Simulation summary

Crystal & Space group & Theory & Result \\
\hline
Mg4Pd15Sb & P4/mmm & r²SCAN & average Bader charge of Mg 1.62 e; average Bader charge of Pd -0.48 e; average Bader charge of Sb 0.70 e \\
Ru2YZr & P4/mmm & r²SCAN & average Bader charge of Y 1.52 e; average Bader charge of Zr 1.54 e; average Bader charge of Ru -1.53 e \\
MnCoAl5 & P4/mmm & r²SCAN & average Bader charge of Mn -0.05 e; average Bader charge of Co -4.03 e; average Bader charge of Al 0.82 e \\
Ag2ZrF6 & P42/mnm & r²SCAN & average Bader charge of Ag 0.83 e; average Bader charge of Zr 2.87 e; average Bader charge of F -0.76 e \\
Co4SnTi3 & P4/mmm & r²SCAN & average Bader charge of Ti 1.35 e; average Bader charge of Co -0.98 e; average Bader charge of Sn -0.13 e \\
BiMg8Sn4 & Pm-3m & r²SCAN & average Bader charge of Mg 1.47 e; average Bader charge of Sn -2.61 e; average Bader charge of Bi -1.36 e \\
ClPrTe & P4/nmm & r2SCAN+rVV10 & average Bader charge of Pr 1.91 e; average Bader charge of Te -1.13 e; average Bader charge of Cl -0.78 e \\
Ga12SnY4 & Im-3m & r²SCAN & average Bader charge of Y 1.60 e; average Bader charge of Ga -0.52 e; average Bader charge of Sn -0.13 e \\
C15H12CoN6O3 & P-1 & r2SCAN+rVV10 & average Bader charge of Co 1.47 e; average Bader charge of C 0.53 e; average Bader charge of O -1.19 e; average Bader charge of N -1.36 e; average Bader charge of H 0.19 e \\
Fe4Ta3Ti & P4/mmm & r²SCAN & average Bader charge of Ti 1.27 e; average Bader charge of Ta 0.83 e; average Bader charge of Fe -0.94 e \\
KCeZnTe3 & Cmcm & r2SCAN+rVV10 & average Bader charge of K 0.82 e; average Bader charge of Ce 1.70 e; average Bader charge of Zn 0.50 e; average Bader charge of Te -1.01 e \\
Ca3La3Pd4 & Amm2 & r²SCAN & average Bader charge of La 1.22 e; average Bader charge of Pd -1.69 e \\